| crystal | symmetry | case | functional | remark | result |
|---|---|---|---|---|---|
| trigonal TiPt3S3Se5 | P3m1 | - | rVV10 | - | DOS within ~0.4 eV of EF 0.310 states/eV per atom; G_Hill 27.98 GPa; Young's modulus E in the Hill approximation 70.06 GPa; C11 146.7 GPa; C12 45.68 GPa; C13 28.15 GPa |
| orthorhombic Pt2Ni3IrAl6 | Amm2 | - | HSE | - | DOS within ~0.4 eV of EF 0.276 states/eV per atom |
| orthorhombic Nb8Sn3AuC4 | Imm2 | - | r²SCAN | - | DOS within ~0.4 eV of EF 0.484 states/eV per atom |
| orthorhombic YPtSiGe | Cmcm | - | r²SCAN | - | DOS within ~0.4 eV of EF 0.275 states/eV per atom; energy difference ΔE with respect to the C2/m ordered configuration -50.93 meV atom⁻¹ |
| cubic ReNiSn | P-43m | at 5 GPa | MS0 | - | DOS within ~0.4 eV of EF 0.867 states/eV per atom; spin polarization around the Fermi energy 4.77 %; highest spin moment of any atom 0.369 Bohr magnetons |
| orthorhombic TaWO4 | Pmn2_1 | - | r²SCAN | - | DOS within ~0.4 eV of EF 0.323 states/eV per atom |
| AuIn2 | Pnma | - | AM05 | - | DOS within ~0.4 eV of EF 0.387 states/eV per atom |
| tetragonal NbW3Co8 | P-4m2 | - | HSE | - | DOS within ~0.4 eV of EF 0.490 states/eV per atom; spin polarization around the Fermi energy 1.47 %; highest spin moment of any atom 2.112 Bohr magnetons |
| tetragonal CuCo2Al3 | I4/mmm | - | rev-vdW-DF2 | - | DOS within ~0.4 eV of EF 0.503 states/eV per atom |
| La3TiAl2O9 | P-3m1 | +1.5% biaxial strain in the (11-20) plane | GGA-PBEsol | - | DOS within ~0.4 eV of EF 0.324 states/eV per atom; spin polarization around the Fermi energy 45.96 %; highest spin moment of any atom 0.578 Bohr magnetons; E_strained − E_unstrained 4.465 meV atom⁻¹; average of the two in-plane principal stresses (tension taken as positive) 4.576 GPa |
| orthorhombic Ir2Pd2CoNi3Si4 | Fmm2 | C2 order | HSE | - | DOS within ~0.4 eV of EF 0.336 states/eV per atom |
| tetragonal Sc2Hf5ZrN8 | I4/mmm | -2% biaxial strain in the (110) plane | GGA-PBEsol | - | DOS within ~0.4 eV of EF 0.273 states/eV per atom; E_strained − E_unstrained 20.48 meV atom⁻¹; average of the two in-plane principal stresses (tension taken as positive) -15.07 GPa |
| orthorhombic Fe2IrZn | Cmmm | spins up-up-down | LDA (VWN) | - | DOS within ~0.4 eV of EF 1.131 states/eV per atom; spin polarization around the Fermi energy -5.85 %; highest spin moment of any atom 2.180 Bohr magnetons; energy difference E − E(ferromagnetic start) 53.47 meV per Fe atom |
| rhombohedral Ta2Nb2SiC2 | R3m | R3m order with 14% unlike pairs | GGA-PBEsol | - | DOS within ~0.4 eV of EF 0.602 states/eV per atom; energy per atom referenced to the R3m-ordered phase with 43% unlike pairs -5.633 meV atom⁻¹ |
| tetragonal ZrTa2Fe3 | P4/mmm | no spin | BEEF-vdW | - | DOS within ~0.4 eV of EF 1.150 states/eV per atom; energy difference E − E(FM start) 90.52 meV per Fe atom |
| orthorhombic VAu2 | Cmcm | - | GGA-PBEsol | - | DOS within ~0.4 eV of EF 0.947 states/eV per atom; highest spin moment of any atom 1.797 Bohr magnetons |
| Ta7Zn6 | R-3m | - | r²SCAN | - | DOS within ~0.4 eV of EF 0.449 states/eV per atom |
| Pb2Bi2Se5 | P-3m1 | on the lattice of Pb2Bi2S5 | r²SCAN+rVV10 | - | DOS within ~0.4 eV of EF 0.354 states/eV per atom |
| ZrNbFe2P2 | Pmn21 | +4.5% shear strain between [001] and [010] | mTASK | doubtful: the average over energy may be far from the value at the Fermi level itself, and can even change the other way | DOS within ~0.4 eV of EF 0.535 states/eV per atom |
| rhombohedral Ge5Se6 | R-3m | on the lattice of Ge5Te6 | LDA | - | DOS within ~0.4 eV of EF 0.484 states/eV per atom |
| MnIr4CuCd2 | P4/mmm | - | GGA-PBEsol | doubtful: it relaxed to a cell whose proportions differ from the given one's by over 8% | DOS within ~0.4 eV of EF 1.050 states/eV per atom; highest spin moment of any atom 2.829 Bohr magnetons |
| monoclinic La6SbBi5 | C2/m | +1.5% uniaxial strain along [100] | GGA-PBEsol | - | DOS within ~0.4 eV of EF 0.214 states/eV per atom; E_strained − E_unstrained 1.320 meV atom⁻¹; longitudinal stress in uniaxial tension (+) or compression (−) 0.828 GPa |
| monoclinic TiVRh | P2/c | at 5 GPa | optB88-vdW | - | DOS within ~0.4 eV of EF 1.020 states/eV per atom |
| tetragonal Pt12Ag3Sn | P4/mmm | - | r²SCAN | - | DOS within ~0.4 eV of EF 0.775 states/eV per atom |
| monoclinic Ta5S8 | C2/m | at 1.5 GPa | r²SCAN+D3(BJ) | - | DOS within ~0.4 eV of EF 0.310 states/eV per atom |
| CsMnRuO6 | P-31m | - | r²SCAN | - | DOS within ~0.4 eV of EF 0.384 states/eV per atom; spin polarization around the Fermi energy 26.04 %; highest spin moment of any atom 2.157 Bohr magnetons |
| monoclinic Ni2AgS4 | P2/m | -2.4% biaxial strain in the (001) plane | HSE | - | DOS within ~0.4 eV of EF 0.112 states/eV per atom |
| TaNb2MoS8 | Pmm2 | at 1 GPa | r²SCAN+D3(BJ) | - | DOS within ~0.4 eV of EF 0.535 states/eV per atom |
| orthorhombic Cu12Ga3Ge | Fmm2 | - | r²SCAN | - | DOS within ~0.4 eV of EF 0.288 states/eV per atom |
| orthorhombic Cu5AuAg2In6Sn2 | Fmm2 | +2.4% biaxial strain in the (010) plane, other dimensions held | r²SCAN | doubtful | DOS within ~0.4 eV of EF 0.305 states/eV per atom; E_strained − E_unstrained 10.39 meV atom⁻¹ |
| trigonal La6TiNbBi10 | P-31m | - | N12 | - | DOS within ~0.4 eV of EF 0.701 states/eV per atom |
| Hf4Zr4Mo3WIr4 | P-43m | +3% biaxial strain in the (001) plane | optB88-vdW | - | DOS within ~0.4 eV of EF 0.812 states/eV per atom |